Calculated properties

[hybrid DFT (HSE06)] In3NAs2 (P3m1): density of states within about 0.2 eV of the Fermi level = 0.079 states/eV per atom
[DFT (r2SCAN)] TaSe2F (Imma): energy of formation = -1.2 eV/atom
[r2SCAN-L] LaAuGa (Imm2) (remark: doubtful: it includes the strain energy of another functional's geometry): energy of formation = -0.9 eV/atom
[hybrid DFT (HSE06)] NaLi2BiCl6 (R3): density = 3.161 g/cm³, mean distance to the nearest neighbour = 2.543 Å, lattice constant a = 6.751 Å, lattice constant c = 18.31 Å, mean distance from the Cl site to its 4 nearest neighbours = 2.714 Å